* trigonal NaCaNi [P-3m1, No. 164]: r2SCAN interband imaginary permittivity ε″ at 0.5 eV 34, interband imaginary permittivity ε″ at 0.75 eV 21, interband imaginary permittivity ε″ at 1 eV 13, interband imaginary permittivity ε″ at 1.25 eV 8.8, interband imaginary permittivity ε″ at 1.5 eV 7.8, interband imaginary permittivity ε″ at 2 eV 5.9